Computed values

Task: estimate the RPBE + defect scattering theory result for Cu on V's site in VSi2 [P6222] (remark: not checked against measurements; only the initial slope, as a whole at.% may add far less).
Answer: isotropic average of the dilute-limit defect resistivity per at.% 70.2 μΩ cm per at.%

Q: What does r²SCAN give for HfGa2 [I41/amd] (r2SCAN structure)?
A: The Sharvin conductance per unit area through the (001) plane is 0.319 ×10¹⁵ S/m², the Sharvin conductance per unit area through the (100) plane is 0.458 ×10¹⁵ S/m², the Sharvin conductance per unit area through the (110) plane is 0.467 ×10¹⁵ S/m², the Sharvin conductance per unit area through the (101) plane is 0.454 ×10¹⁵ S/m² and the Sharvin conductance per unit area through the (111) plane is 0.466 ×10¹⁵ S/m².

Task: estimate the optB86b-vdW result for a 4-layer stack of BN in Ab Ba Ac Ca stacking (site order: bottom to top, uppercase = anion) (remark: not checked against measurements).
Answer: mean on-site electrostatic potential of layer 2 with respect to that of layer 1 (layers labeled from the bottom) 25.8 mV, mean on-site electrostatic potential of layer 3 with respect to that of layer 2 (layers labeled from the bottom) 140.7 mV and mean on-site electrostatic potential of layer 4 with respect to that of layer 3 (layers labeled from the bottom) -19.0 mV

Q: What does HSE give for Cu_{Ga} in wurtzite gallium nitride (spin state with total moment 2 μB for defect charge 0 and 1 μB for defect charge -1)?
A: The acceptor ionization energy (0/-) is 1.00 eV and the charge-state transition level (0/-) under the CBM is 2.21 eV.

Q: What does ωB97M-V/SMD//B3LYP-D4 give for the splitting of the Si–N linkage of Si(NH₂)₃-N(SiH₃)₂ (a molecular model of silicon nitride) by a pair of HF molecules in aqueous media (1 M pre-complexed etchant, +3 explicit H2O, associative route) (remark: this method missed its lab check; probably overstates the barrier, as another protonated group would leave first; another path, with a much lower barrier, may be taken instead; ωB97M-V's Si-N barriers are far below those from measured etch rates)?
A: The activation free energy at 25 °C (largest rise from the reactants or any earlier minimum) is 79.6 kJ/mol and the log₁₀(k_TST/s⁻¹) per bond (25 °C, [preassociated etchant] = 1 M) is -1.2.

Task: estimate the vdW-DF2 result for SiMe3(OMe) adsorbed on bare β-Mo2N(001) (adsorbed without dissociation, 0.69/nm²) (remark: the same calculation in r2SCAN+rVV10 missed its lab check; the surface is metastable, as it has a lower form).
Answer: Ead (negative values indicate attraction to the surface) -0.82 eV

Task: estimate the CCSD(T)//ωB97X-D3(BJ) result for the dissociative attachment process e + GeF₂ → F⁻ + GeF in the gas phase (remark: not checked against measurements).
Answer: thermodynamic threshold energy at 0 K 2.32 eV

Q: What does RPBE-D3//r2SCAN+rVV10 give for atomic O adsorbed on hydroxylated wurtzite ZnO(10-10), with 3.0 terminal OH, 3.0 bridging OH and 3.0 H2O per nm² (coverage 0.75 per nm², reacted: O2H (with OH from the surface, on Zn)) (remark: not checked against measurements; other products may be lower)?
A: The reactive adsorption energy E_ads vs. gas-phase adsorbate (more negative = stronger binding) is -1.93 eV.